{"compound": "tetragonal Ga2AgHf", "space_group": "P4/mmm, no. 123", "method": "hybrid DFT (HSE06)", "DOS within ~0.2 eV of EF [states/eV per atom]": 0.255, "mean Fermi speed [10⁵ m/s]": 8.786}
{"compound": "TiNbSiC", "space_group": "P63mc", "method": "DFT (r2SCAN)", "mass per unit volume [g/cm³]": 5.636, "nearest-neighbor distance averaged over all atoms [angstrom]": 2.277, "lattice constant a [angstrom]": 3.090, "c-axis length [angstrom]": 12.89, "average nearest-neighbor distance at the 12-coordinate Si site [angstrom]": 2.887}
{"compound": "WMoRuCu", "space_group": "Pmm2", "method": "DFT (LDA)", "formation enthalpy [eV/atom]": 0.16}
{"compound": "orthorhombic ordered Rb0.75K0.25I", "space_group": "Cmmm, no. 65", "system": "-3% biaxial strain in the (001) plane", "method": "DFT (r2SCAN)", "lattice constant a [angstrom]": 10.05, "lattice parameter b [angstrom]": 14.21, "c-axis length [angstrom]": 5.310, "mass per unit volume [g/cm³]": 3.514, "nearest-neighbor distance averaged over all atoms [angstrom]": 3.538, "shortest K–neighbor distance in the first coordination shell [angstrom]": 3.491}
{"compound": "orthorhombic Ba4SeS2Te", "space_group": "Pmmm, no. 47", "system": "+1% uniaxial strain along [001]", "method": "hybrid DFT (HSE06)", "computed band gap Eg [eV]": 2.65}
{"compound": "rhombohedral Ga5In3P2As6", "space_group": "R3m, no. 160", "system": "+1.6% biaxial strain in the (0001) plane", "method": "DFT (r2SCAN)", "out-of-plane strain normal to (0001) [%]": -0.755}
{"compound": "monoclinic ZnB2O4 (zinc metaborate)", "space_group": "C2/c, no. 15", "method": "DFT (PBEsol)", "remark": "doubtful: two programs disagree under PBEsol", "bulk modulus B [GPa]": 121}
{"compound": "tetragonal ZnCdMg2O4", "space_group": "P4mm, no. 99", "system": "-4.5% biaxial strain in the (001) plane", "method": "BLYP", "cell volume per atom [Å^3/atom]": 11.7}
{"compound": "BiAs3S2Te4", "space_group": "R3m", "method": "DFT (LDA)", "computed band gap Eg [eV]": 0.19}
{"compound": "orthorhombic Co4La2Ge3As", "space_group": "Amm2, no. 38", "system": "on the lattice of La2Co4Sb3As", "method": "DFT (r2SCAN)", "total magnetic moment per atom [Bohr magnetons per atom]": 0.43}
{"compound": "trigonal TiSi5C6", "space_group": "P3m1, no. 156", "method": "DFT (PBEsol)", "effective mass of electrons [mₑ]": 0.51}
{"compound": "cubic InY3N", "space_group": "Pm-3m, no. 221", "system": "on the lattice of Sc3InN", "method": "PBEsol+SOC", "DOS within ~0.2 eV of EF [states/eV per atom]": 0.282}